Simulation summary

rev-vdW-DF2//r2SCAN+rVV10 predicts that the etch step (*O)3Si(OH) + HF(g) + H2O(g) → (*O)2SiF(OH) + *OH + H2O(g) (HF breaking the Si-O back bond, with H2O as the proton's relay) on SiO2 (amorphous) with 2.1 × 10¹⁴ OSiMe3/cm² and 2.1 × 10¹⁴ OH/cm² (at the Si that starts bonded to O at 1.60, O at 1.61, O at 1.62 and O at 1.65 Å, whose 1.61 Å bond breaks, 1.45 nm² cell) (remark: r2SCAN+rVV10 missed its lab check on barriers; a higher saddle may lie on the way; a lower path may exist; one patch of a glass that a learned potential made; one site of one small amorphous model) has an activation barrier relative to the adsorbed reactants of 1.53 eV and a ΔE‡ measured from the separated reactants of 0.41 eV.
RPBE//r2SCAN+rVV10 predicts that the reaction S-H* + Si2Cl6 → S-Si(SiCl3)Cl2* + HCl (first ligand exchange; SiCl3 = trichlorosilyl) on Ge(100)-(2×1), with one SH and one H on each dimer, and every SH on the same side of the row (1.28 nm² cell) (remark: r2SCAN+rVV10 missed its lab check on barriers) has an activation barrier relative to the adsorbed state of 1.88 eV, an apparent barrier referenced to separated reactants of 2.15 eV, a backward barrier from the adsorbed products of 0.54 eV and an overall reaction barrier, maximum energy rise from any state to a subsequent state, including product desorption of 2.15 eV.
r2SCAN+rVV10 gives the etch step H2O2(g) → H2O (near the surface, with no covalent bond to it) + O (on the site's neighbour Si and a further Si), with the surface's Si-Si and As-Si parted (the first reaction of H2O2 near the Si-Si back bond of (*Si)2(*SiH)SiH; doped with As; As in place of a subsurface Si, two bonds from the site) on Si(100)-2×1 with the dangling bond of every dimer atom saturated by one H (1.18 nm² cell) (remark: this method missed its lab check on barriers; a state is metallic, and so sensitive to the k-mesh; another bond may react more easily; for very heavy doping, and the dopant's effect is uncertain by about 0.1 eV) an activation barrier relative to the adsorbed reactants of 0.22 eV, a ΔE‡ measured from the separated reactants of -0.13 eV, an energy barrier for the reverse reaction of 3.97 eV and an effective activation energy Ea,eff (greatest rise from any state to any later state) of 0.22 eV.
rev-vdW-DF2//r2SCAN+rVV10 gives the reaction N-H* + Cu(dmap)2 → N-Cu(dmap)* + Hdmap (first ligand exchange; dmap = 1-dimethylamino-2-propoxo) on β-Si3N4(0001) bearing 6.0 NH2 groups and 6.0 NH groups per nm² (1.50 nm² cell) (remark: r2SCAN+rVV10 missed its lab check on barriers) an activation barrier relative to the adsorbed state of 0.98 eV, an apparent barrier referenced to separated reactants of 0.21 eV, a backward barrier from the adsorbed products of 0.06 eV and an overall reaction barrier, maximum energy rise from any state to a subsequent state, including product desorption of 1.19 eV.